We ran transition-state theory on r²SCAN+rVV10 on the reaction Ru(dmbd)(CO)2* + H2 → Ru(dmbd)(CO)2(H2) (which leaves the surface) on β-Si3N4(0001) with 6.0 OH and 6.0 NH per nm², carrying the product of Ru(dmbd)(CO)3 → Ru(dmbd)(CO)2* + CO (10 Pa gas pressure, 1.50 nm² cell) (remark: not checked against measurements; the saddle may be that of another motion; the slab has a lower form) and found that its activation energy of the reaction from the adsorbed state, from the local Arrhenius slope at 250 °C is 0.48 eV, its log10 of the prefactor of the reaction from the adsorbed state in s⁻¹ at 250 °C is 12.4, its log10[k(250 °C)/s⁻¹] for the adsorbed precursor state reacting is 7.9, its log10 of the reverse rate constant in s⁻¹ at 250 °C is 7.9 and its log10 of the reactive sticking coefficient at 250 °C is -5.1. When polar orthorhombic (Pca21) HfO2 with Te on 3.12% of the cation sites (fully relaxed, single Hf31TeO64 SQS) is calculated with r²SCAN+rVV10, the effective coordination number of Te is 4.8, the average length of bonds to Te is 2.077 Å, the effective coordination number of Hf is 6.8, the average length of bonds to Hf is 2.133 Å, the effective coordination number of O is 3.4 and the average length of bonds to O is 2.130 Å. When Sc-doped wurtzite AlN with Sc on 25% of cation sites ((0001) film, -2% epitaxial strain, one Al36Sc12N48 SQS supercell) is calculated with PBEsol (remark: the same calculation in r2SCAN+rVV10 missed its lab check), the kt² is 9.4 %. We ran LAK on r²SCAN geometries on a Zn atom (bonded to 4 O; 2.88 Å from the defect) at an O vacancy holding one H (charge +1; as H on metal; the missing O was bonded to 2 In, 1 Ga and 1 Zn; nearest metals Ga at 1.6 Å, Zn at 2.0 Å, In at 2.2 Å, In at 2.6 Å and Zn at 3.3 Å) in amorphous InGaZnO4 (cooled at 3 K/ps) (remark: such values missed their lab check; a learned potential made the glass) and found that its ⁶⁷Zn C_Q is 17.1 MHz. We ran B2GP-PLYP-D3(BJ)//ωB97X-D3(BJ) on the reaction AlO2(g) → AlO(g) + O(g) (remark: not checked against measurements) and found that its bond strength (BDE, 0 K) is 3.91 eV. We ran DD-RSH-CAM on Mg on Be's site in wurtzite BeO (P63mc) (remark: the carriers may be the host's own; the host's gap may be too wide) and found that its (0/2-) defect level above the top of the valence band is 10.53 eV and its (0/2-) defect level below the bottom of the conduction band is 1.15 eV. When an N dangling bond (backed by three Ga) near the interface of SiO2 on the polar faces of GaN (1.1 Å into the GaN from interface 2, the N face, (000-1), of GaN against SiO2) is calculated with r2SCAN (remark: one site in one model; the same calculation in HSE06 failed its lab check on Si and SiC), the (0/-1) charge transition level above the VBM of GaN is 1.32 eV. We ran B2GP-PLYP-D3(BJ)//ωB97X-D3(BJ) on the gas-phase dissociative ionization e⁻ + MnBr(CO)2 → MnBr(CO)⁺ + CO + 2 e⁻ (remark: not checked against measurements; spin-contaminated) and found that its thermochemical threshold at 0 K is 7.50 eV. We ran PBEsol on V_Mo-V_Si divacancy in Mo3Si (#223) (remark: not checked against measurements) and found that its association energy (isolated defects minus complex) for Si vacancy and Mo vacancy is -0.13 eV. When the gas-phase reaction Al(NiPr2)3 → AlH(NiPr2)2 + iPrN=CMe2 is calculated with ωB97M-V//PBE0-D3(BJ) (remark: not checked against measurements), the enthalpy of reaction at 298 K is 131.6 kJ/mol, the free energy change ΔG for the reaction at 298 K, 1 bar is 62 kJ/mol, the free energy change ΔG for the reaction at 500 K, 1 bar is 16 kJ/mol and the free energy change ΔG for the reaction at 700 K, 1 bar is -29 kJ/mol. We ran BEEF-vdW on rev-vdW-DF2 geometries on an ordered monolayer of the alcohol C8H18O (R-OH → RO* + ½ H2, R = octyl) on clean W(110) single-crystal surface (3.54 molecules/nm², 1 per cell) (remark: this kind of calculation missed its lab check; such changes were mostly too negative) and found that its work function shift ΔΦ on coating is -1.86 eV. We ran r2SCAN on the monoclinic β polymorph of Ga2O3 (C2/m) with Ga-site Mo doping (site fraction 8.33%, dopant density 3.2×10²¹/cm³) (neutral dopant in a periodic supercell, site coordinated by 6 O, undoped r2SCAN lattice parameters, without SOC) (remark: not checked against measurements) and found that its impurity scattering potential for electrons (rms matrix element times cell volume) at q = 0.87 Å⁻¹ and 1.74 eV from the conduction band edge is 23 eV Å³. When Ru at the Σ5 (210)[001] symmetric tilt grain boundary in fcc Cu (substituting for Cu, 3.5 solute atoms per nm²) is calculated with LDA (remark: the functionals differ on the solute's moment), the local magnetic moment on the Ru solute is 0.00 μB. When Zn substituting for Al at the Σ3 (112)[1-10] symmetric tilt grain boundary in NiAl with the CsCl structure (site of lowest segregation energy, one solute atom per 0.80 nm²) is calculated with r2SCAN, the nearest Ni neighbour distance from the Zn solute is 2.46 Å, the nearest Al neighbour distance from the Zn solute is 2.54 Å, the Bader partial charge of the Zn impurity atom is -0.02 e and the atomic volume of the Zn solute (Voronoi) is 12.2 Å³. When an O atom (bonded to 1 Ga and 2 Zn; 2.47 Å from the defect) at an O vacancy (charge 0; the missing O was bonded to 1 In, 2 Ga and 1 Zn; nearest metals Ga at 1.6 Å, In at 1.7 Å, Ga at 2.1 Å, Zn at 2.5 Å and Zn at 3.6 Å) in amorphous In-Ga-Zn oxide (In:Ga:Zn = 1:2:1) is calculated with r2SCAN (remark: such values missed their lab check; a learned potential made the glass), the oxygen-17 quadrupolar coupling C_Q is 4.07 MHz and the quadrupole asymmetry parameter η is 0.03. We ran r²SCAN+rVV10 on tetrakis(ethylmethylamido)hafnium adsorbed on amorphous HfO2 with 6.7 OH per nm² (1.19 nm² cell) (remark: not checked against measurements; a lower, reacted state exists; crowded by its periodic images; includes a rearrangement of the surface; one patch of a glass that a learned potential made) and found that its molecular adsorption energy, E(surface + molecule) − E(surface) − E(molecule) is -2.19 eV.